{"compound": "gas-phase protolysis Si(CH3)3(N(CH3)2) + CH3C(O)OH → Si(CH3)2(N(CH3)2)(OC(CH3)(O)) + CH4", "method": "ωB97X-D3(BJ)", "entropy of reaction at 298 K and 1 bar [J/(mol K)]": -35.5, "zero-point energy difference (products minus reactants) [kJ mol⁻¹]": -2.0}
{"compound": "gas-phase conversion of RuClF4 to RuCl2F3 via protonolysis by HCl with release of HF", "method": "ωB97X-D3(BJ)", "entropy of reaction at 298 K and 1 bar [J/(mol K)]": 9.7, "zero-point energy difference (products minus reactants) [kJ mol⁻¹]": 3.8}